Calculated properties

In the lab, InAs (F-43m) shows a formation enthalpy of -13.9 kcal/mol (298 K, hot-zone calorimetry). Calculations on InAs in P-6m2 with r2SCAN meta-GGA yield an E_f of 0.33 eV atom⁻¹.
Calculations on C22H18N4O6S2 in P21/c (+1.5% uniaxial strain along [100]) with MACE-MPA-0+D3(BJ) (machine-learned potential) yield an E_strain of 0.310 meV/atom and a uniaxial stress σ (positive in tension) of 0.599 GPa.
Calculations on Cd3SbI3 in Pm-3m, #221 with DFT-LDA yield a volume of 29.9 Å3/atom.
With LAK, we obtain for CsKGe2Sb2 in P3m1, #156 a volume of 36.1 Å3/atom.